[r²SCAN on r²SCAN+rVV10 geometries] free-standing (-111) slab of monoclinic (P21/c) ZrO₂ with 6 cation layers, Zr-site Sr doping in the second metal layer, 1 Sr and 1 vacant O site per 44 Å² of film, uncapped (remark: the same calculation in r2SCAN+rVV10 missed its lab check; includes a move of the O vacancy to the surface): segregation energy from the film's middle (negative if favorable) = -0.726 eV per Sr